Calculated properties

the magnesium zinc oxide MgZnO2 [No. 156] was studied in r2SCAN, where its unit-cell parameter a equals 3.261 Å, its length of lattice vector c equals 5.128 Å, its mass per unit volume equals 4.278 g/cm3 and its mean distance to the closest neighbouring atom equals 1.971 Å.